Computed values

1. NbBAs (P63/mmc): PBE heat of formation 0.56 eV atom⁻¹
2. BiRb4O3I (P3m1): r2SCANh net spin moment 0.00 Bohr magnetons per atom
3. EuSnB2O6 (R-3): r²SCAN (remark: the magnetic order is undecided) net spin moment 0.70 Bohr magnetons per atom
4. Ba4K2S5 (P-3m1): r2SCAN+rVV10 calculated Eg 2.75 eV
5. Sn3Pt2PdZr3 (P3m1): PBE calculated minimum direct band gap 1.34 eV
6. VK4Br6 (Im-3m): r2SCAN+U+rVV10 largest atom-resolved magnetic moment 2.60 μ_B, saturation magnetic polarisation Js 0.00 T, ferromagnetic stabilization energy relative to the lowest competing magnetic order -1 meV per magnetic atom
7. FeNF3 (I41md): r2SCAN+U ferromagnetic stabilization energy relative to the lowest competing magnetic order -85 meV per magnetic atom
8. Y2Ir2Sn (P4/mbm): r²SCAN net spin moment 0.00 Bohr magnetons per atom
9. TiRbSe2 (R-3m): PBE heat of formation -1.15 eV atom⁻¹
10. Li3ScO2(N3)2 (C2/m): HSE06 calculated minimum direct band gap 5.11 eV
11. Er7Ru2Po2 (Imm2): r²SCAN (remark: 4f moments left out; the magnetic order is undecided) largest atom-resolved magnetic moment 0.27 μ_B, saturation magnetic polarisation Js 0.06 T, magnitude of the spin polarization at the Fermi level 5 %
12. ordered K0.5Na0.5Si4 (Pm): r2SCAN+rVV10 cell volume per atom 21.1 Å3/atom